First-principles data

Task: estimate the r2SCAN meta-GGA result for Sr2Ca (Cm).
Answer: mean net atomic charge of Sr from Bader analysis 0.47 e and mean net atomic charge of Ca from Bader analysis -0.82 e

Task: estimate the r²SCAN+rVV10 result for KTl$_2$InBr$_6$ (R$\bar{3}$, no. 148).
Answer: mean net atomic charge of K from Bader analysis 0.84 e, mean net atomic charge of Tl from Bader analysis 0.72 e, mean net atomic charge of In from Bader analysis 1.55 e and mean net atomic charge of Br from Bader analysis -0.64 e

Q: What does r2SCAN meta-GGA give for BaSb(PO$_4$)$_2$ (P$\bar{3}$, no. 147)?
A: The mean net atomic charge of Ba from Bader analysis is 1.71 e, the mean net atomic charge of Sb from Bader analysis is 2.62 e, the mean net atomic charge of P from Bader analysis is 3.86 e and the mean net atomic charge of O from Bader analysis is -1.51 e.

Q: What does r2SCAN meta-GGA give for AuSiP (R3m, no. 160)?
A: The mean net atomic charge of Au from Bader analysis is -0.36 e, the mean net atomic charge of Si from Bader analysis is 1.79 e and the mean net atomic charge of P from Bader analysis is -1.43 e.

Task: estimate the r2SCAN meta-GGA result for Ag$_6$AuSn (P$\bar{6}$m2, no. 187).
Answer: mean net atomic charge of Ag from Bader analysis 0.01 e, mean net atomic charge of Au from Bader analysis -0.38 e and mean net atomic charge of Sn from Bader analysis 0.30 e

Q: What does r2SCAN meta-GGA give for Ca$_3$Pd$_2$Au$_2$ (C2/m, no. 12)?
A: The mean net atomic charge of Ca from Bader analysis is 1.36 e, the mean net atomic charge of Pd from Bader analysis is -1.03 e and the mean net atomic charge of Au from Bader analysis is -1.02 e.

Task: estimate the r²SCAN+rVV10 result for Rb3NaCe2S6 (C2/m).
Answer: mean net atomic charge of Rb from Bader analysis 0.80 e, mean net atomic charge of Na from Bader analysis 0.87 e, mean net atomic charge of Ce from Bader analysis 1.98 e and mean net atomic charge of S from Bader analysis -1.20 e

Task: estimate the r2SCAN meta-GGA result for Rb2Hg2IrO6 (P-1).
Answer: mean net atomic charge of Rb from Bader analysis 0.87 e, mean net atomic charge of Hg from Bader analysis 0.94 e, mean net atomic charge of Ir from Bader analysis 2.21 e and mean net atomic charge of O from Bader analysis -0.97 e